DFT (PBEsol) gives Mn3InC [Pm-3m] an elastic tensor component C44 of 106.6 GPa, a maximum local spin moment of 1.476 Bohr magnetons, a ν_VRH of 0.261, a longitudinal wave speed c_L in a polycrystal of 6.651 km/s, a transverse acoustic velocity v_T in polycrystalline form of 3.783 km/s and a θ_D^el of 554.5 K.
DFT (PBE) gives SbIn2Bi3 [P-6m2] (-1.5% biaxial strain in the (10-10) plane) a volume of 32.3 Å3/atom.
SevenNet-0 (machine-learned potential) predicts that hexagonal GaAlNAs [P-6m2] (remark: doubtful: it relaxed to a cell whose proportions differ from the given one's by over 8%) has a ΔH_f of 0.21 eV atom⁻¹.
DFT (PBEsol) gives trigonal MgZnSe2 [P3m1] ((0001) biaxial strain, ε = +1.6%) a minimum optical phonon frequency ω_min at the Γ point (imaginary modes negative) of 50.72 cm-1 and a relative permittivity ε_r (electronic contribution, averaged over directions) of 6.015.
RPBE gives rhombohedral KNaI2 [R-3m] ((0001) biaxial strain, ε = -1.5%) a volume of 43.2 Å3/atom.
DFT (PBE) gives Pt6GeSi2 [P-6] a density of electronic states g(E) within roughly 0.2 eV on either side of the Fermi level of 0.207 states/eV per atom.
GLLB-SC predicts that K2NaGaP2 [Ibam] (+3% uniaxial strain along [010], other dimensions held) (remark: doubtful: the k-points may have missed a band edge, or a crossing of bands) has a computed band gap E_g of 3.11 eV.
DFT (PBE) gives tetragonal ScTaO4 [P-4m2] (in the unit cell of LuTaO4) (remark: doubtful) a computed band gap E_g of 2.58 eV.
DFT-LDA gives an isolated sheet of MoReTe4 a density of electronic states g(E) within roughly 0.2 eV on either side of the Fermi level of 0.366 states/eV per atom.
r²SCAN+rVV10 predicts that Ni2Cu2N [P4/mmm] has a maximum local spin moment of 0.530 Bohr magnetons.
PET-OMat-S (machine-learned potential) predicts that rhombohedral Ga2AlN3 [R3] ((0001) biaxial strain, ε = -1.2%) has a volume of 11.2 Å3/atom.
DFT (PBEsol) predicts that B1 HfN has a θ_D^el of 515.5 K. Experimentally, HfN (Fm-3m) has a Debye temperature of 421 K (B1, calorimetric, computed per mole of metal atoms, not per mole of all atoms, low-temperature specific heat).
r2SCAN meta-GGA gives monoclinic Ge2SeTe [Cm] ((010) biaxial strain, ε = -1%) a d_max from Se to its first coordination shell of 3.199 Å and a strain perpendicular to the (010) plane of 0.481 %.
DFT (PBE) gives PdCoSi2 [Pmc21] a density of electronic states g(E) within roughly 0.2 eV on either side of the Fermi level of 0.296 states/eV per atom.
DFT (PBEsol) gives GaAl4Sb5 [Imm2] (-2.25% biaxial strain in the (010) plane) a d_max from Al to its first coordination shell of 2.659 Å and a strain perpendicular to the (010) plane of 1.599 %.
WC gives a sheet of MnBi2Te4 an E_vac − E_CBM of 4.14 eV.
DFT (PBE) predicts that Na2O [Fm-3m] (+1.2% uniaxial strain along [111]) (remark: without LO-TO splitting) has a highest-frequency Γ mode without LO–TO splitting of 271 cm-1.
GLLB-SC gives rutile SnO2 [P42/mnm] (under biaxial strain of +2% in the (001) plane, other dimensions fixed) a hole eff. mass (directional harmonic avg.) of 1.861 mₑ.
rVV10 predicts that hexagonal MoSeTe [P-6m2] has a ΔH_f of -0.36 eV atom⁻¹.
DFT-LDA gives trigonal VW2MoSe8 [P3m1] a computed band gap E_g of 0.00 eV.
DFT-LDA gives tetragonal CsPbClBr2 [P4/mmm] a hole eff. mass (directional harmonic avg.) of 0.180 mₑ.
r2SCAN meta-GGA predicts that tetragonal Zr2W3N5 [I4/mmm] has a density of electronic states g(E) within roughly 0.2 eV on either side of the Fermi level of 0.534 states/eV per atom.
PW91 predicts that CaCu5-type LaNi5 [P6/mmm] ((0001) biaxial strain, ε = +0.8%) has a magnetic moment of 0.24 μB/atom.
RPBE gives orthorhombic Zn2SnO4 [Pbam] a CBM effective mass of 0.16 mₑ. In experiments on Zn2SnO4 (Fd-3m), the electron mass is 0.23 m_e.